Computed values

| Compound | Symmetry | System | Method | Specific surface energy [J m-2] |
|---|---|---|---|---|
| LuBi3O6 | R3 | (0001) surface | DFT-r2SCAN | 0.29 |